PBEsol gives the Vac_Ti⁰ defect (site 2 of 2) in hexagonal C2HgPbTi4 (P-6m2, No. 187) (32 atoms per supercell) a mean outward shift of the defect site's first shell of neighbours of 0.094 Å and a largest shift of a host atom of 0.098 Å.
PBE predicts that the Pd_Pt⁰ defect in orthorhombic PdPtSi2 (Pmn21, No. 31) (32 atoms per supercell) has a mean outward shift of the defect site's first shell of neighbours of -0.004 Å and a largest shift of a host atom of 0.049 Å.
PBEsol predicts that the Vac_Nb⁰ defect in orthorhombic Ge4MoNb (Pmc21, No. 26) (24 atoms per supercell) has a mean outward shift of the defect site's first shell of neighbours of -0.020 Å and a largest shift of a host atom of 0.297 Å.
PBEsol predicts that a neutral Sb-on-Co antisite in half-Heusler ZrCoSb (F-43m) (24-atom cell) has a mean outward shift of the defect site's first shell of neighbours of 0.236 Å and a largest shift of a host atom of 0.266 Å.
PBE gives the Vac_Zn⁰ defect in MoSi2-type Ti2Zn (27 atoms per supercell) a mean outward shift of the defect site's first shell of neighbours of -0.010 Å and a largest shift of a host atom of 0.082 Å.
PBE+D3(BJ) gives the Vac_O⁰ defect (next to 3 Ir) in trigonal IrO4Pt (P-3m1, No. 164) (24 atoms per supercell) a mean outward shift of the defect site's first shell of neighbours of -0.143 Å and a largest shift of a host atom of 0.143 Å.
PBE predicts that the Bi_V⁰ defect in orthorhombic BiMg2O6V (Pnma, No. 62) (40 atoms per supercell) has a mean outward shift of the defect site's first shell of neighbours of 0.213 Å and a largest shift of a host atom of 0.661 Å.
r2SCAN gives a neutral Al-on-Nb antisite in Nb6AlGa (Pm-3) (32-atom cell) a mean outward shift of the defect site's first shell of neighbours of 0.022 Å and a largest shift of a host atom of 0.116 Å.
r2SCAN gives the Vac_Be⁰ defect in chalcopyrite As2BeSn (32 atoms per supercell) a mean outward shift of the defect site's first shell of neighbours of -0.084 Å and a largest shift of a host atom of 0.088 Å.
PBEsol predicts that the Vac_Mo⁰ defect in C15 HfMo2 (24 atoms per supercell) has a mean outward shift of the defect site's first shell of neighbours of -0.126 Å and a largest shift of a host atom of 0.129 Å.
PBEsol predicts that the Vac_Mg⁰ defect (site 1 of 2) in tetragonal Mg2N4SiSn (I-4, No. 82) (32 atoms per supercell) has a mean outward shift of the defect site's first shell of neighbours of 0.186 Å and a largest shift of a host atom of 0.188 Å.
PBE gives the Vac_Si⁰ defect (site 2 of 2) in tetragonal ordered Ge0.5Si2.5N4 (I-4, No. 82) (28 atoms per supercell) a mean outward shift of the defect site's first shell of neighbours of 0.125 Å and a largest shift of a host atom of 0.203 Å.
PBE predicts that the Vac_Sc⁰ defect in spinel MnSc2Se4 (28 atoms per supercell) has a mean outward shift of the defect site's first shell of neighbours of 0.073 Å and a largest shift of a host atom of 0.115 Å.
PBE predicts that a neutral Si vacancy in Ni2SiO4 (Fd-3m) (28-atom cell) has a mean outward shift of the defect site's first shell of neighbours of 0.370 Å and a largest shift of a host atom of 0.370 Å.
PBEsol predicts that a neutral Cd vacancy (site 2 of 2) in NiPtCd2Al8 (P2/m) (24-atom cell) has a mean outward shift of the defect site's first shell of neighbours of -0.298 Å and a largest shift of a host atom of 0.541 Å.
r²SCAN+D3(BJ) predicts that the Se_Mo⁰ defect in orthorhombic ordered W0.5Mo0.5Se2 (Pmmn, No. 59) (24 atoms per supercell) has a mean outward shift of the defect site's first shell of neighbours of 0.098 Å and a largest shift of a host atom of 0.162 Å.